magnesium silicon arsenide (MgSiAs2) (space group R-3m), +2% equibiaxial strain in (0001) by rSCAN -> volume 19.2 Å³/atom
BiRu2AsO6 (space group R3), -1% equibiaxial strain in (0001) by MACE-MPA-0 (machine-learned potential) (remark: doubtful: it relaxed to a cell whose proportions differ from the given one's by over 8%) -> volume 12.7 Å³/atom